Computed values

Formula; Case; Theory; Remark; Result
dissociation of adsorbed HCOOH into adsorbed COOH and H on CH2CHCHCH2-precovered Ru(0001) (2.0 CH2CHCHCH2 per nm²); lateral cell area: 1.02 nm²; harmonic transition-state theory on optB88-vdW//rev-vdW-DF2; the same calculation in rev-vdW-DF2 missed its lab check on clean surfaces' barriers; "log10 of the forward rate constant in s⁻¹ (200 °C) 9.5; log10 of the forward rate constant in s⁻¹ (300 °C) 10.0; log10 of the forward rate constant in s⁻¹ (400 °C) 10.4; log10 of the backward rate constant in s⁻¹ (300 °C, per site at unit coverages) 2.8"
reaction Al(EtCp)Cl2* → Al(EtCp)Cl* + Cl* on Al/Co-terminated CoAl(110); -; harmonic transition-state theory on RPBE//rev-vdW-DF2; an adsorbate's ring lies on the surface, and has nearly left its metal; "log10 of the forward rate constant in s⁻¹ (200 °C) 11.5; log10 of the forward rate constant in s⁻¹ (300 °C) 11.7; log10 of the forward rate constant in s⁻¹ (400 °C) 11.8; log10 of the backward rate constant in s⁻¹ (300 °C, per site at unit coverages) 9.8"
reaction SiH3CH3* → SiH2CH3* + H* on Si-terminated CoSi2(111) precovered with 2.7 Me-amd per nm²; 1.49 nm² cell, Me-amd: N,N'-dimethylacetamidinate; harmonic transition-state theory on RPBE//rev-vdW-DF2; "the layer rearranges into a lower form than its reference; the layer has a lower arrangement that the search missed; counts from the reactant's rearranged layer; the top may be too high, as its layer is in a higher form than the reactant's; the reactant is unbound in this method, so this means little"; "log10 of the forward rate constant in s⁻¹ (200 °C) -5.6; log10 of the forward rate constant in s⁻¹ (300 °C) -2.8; log10 of the forward rate constant in s⁻¹ (400 °C) -0.8"
reaction Pt(MeCp)(CH3)3* → Pt(MeCp)(CH3)2* + CH3* on Pt(111); -; harmonic transition-state theory on RPBE//rev-vdW-DF2; "only an estimate, as no saddle converged; the reactant is unbound in this method, so this means little"; "log10 of the forward rate constant in s⁻¹ (200 °C) 8.4; log10 of the forward rate constant in s⁻¹ (300 °C) 9.1; log10 of the forward rate constant in s⁻¹ (400 °C) 9.5"